Computed values

r2SCAN+rVV10 gives the (010) face of C4H3KN2O4 [No. 15] (outermost layer O, subsurface C) an occupied surface-state level above the bulk VBM of 0.30 eV and a half the trace of the surface stress tensor (tensile positive) of -0.3 N/m.

r2SCAN with HSE06 band edges predicts that interstitial Ti in ilmenite-type ZnTiO3 [R-3] (remark: further charges may be stable) has a (+4/+3) level relative to the valence band maximum of 2.72 eV, a (+4/+3) level's depth below the conduction band minimum of 2.04 eV, a (+3/+2) level relative to the valence band maximum of 3.06 eV and a (+3/+2) level's depth below the conduction band minimum of 1.71 eV.

r2SCAN+rVV10 predicts that the (011) face of C4H14CdCl4N2 [No. 14] (outermost layer HCl, subsurface H, from the bulk band edges) has an ionisation energy of 6.63 eV.

r2SCAN+rVV10 predicts that vanadium dissolved at low concentration in In4SbAs3 [No. 215] (remark: it replaces In; with a chemical potential of -0.4 eV for the replaced atom) has a solution energy E_sol (elemental solute reference) of 0.30 eV.

DFT-r2SCAN gives the (0001) surface of LiRhF6 [R-3] (ending in half a plane of Li over 3 F) a calculated surface band gap of 0.17 eV.

DFT-r2SCAN predicts that the (10-11) face of huntite-type YGa3(BO3)4 (outermost layer O, subsurface O and B, from the bulk band edges) has an ionisation energy of 7.64 eV.

DFT-HSE06 predicts that Ga vacancy in ZnGa3ON3 [P1] (site 1a at 0.5 0.0 0.51) (remark: further charges may be stable) has a (-2/-3) level relative to the valence band maximum of 2.51 eV and a (-2/-3) level's depth below the conduction band minimum of 0.10 eV.

DFT-r2SCAN predicts that the (100) surface of CaGa4 [C2/m] (ending in Ga over CaGa2) has a half the trace of the surface stress tensor (tensile positive) of 2.0 N/m.

DFT-r2SCAN gives a neutral vacant B site in Nb2OsB2 [No. 128] (B-rich conditions) an E_f of 2.23 eV.

r2SCAN+U predicts that the (100) face of Gd2Mo2O7 [No. 88] (outermost layer a half layer of O, subsurface a half layer of GdMo, a half layer of O and GdMoO3) has a specific surface energy of 1.35 J/m2.

r2SCAN with HSE06 band edges gives a vacant N site in Zn2GeSiN4 [No. 4] (Wyckoff site 2a, x = 0.44, y = 0.87, z = 0.39) (remark: further charges may be stable) a full width at half maximum of the emission band at 300 K for hole capture at charge 0 of 0.48 eV.

DFT-r2SCAN predicts that the (101) surface of GdZnAsO [P4/nmm] (ending in As over ZnO) has a specific surface energy of 0.95 J/m2.